{"compound": "Sc2C3N6", "space_group": "C2/m, No. 12", "method": "r²SCAN", "average distance between Sc and its 7 nearest neighbours [Å]": 2.293}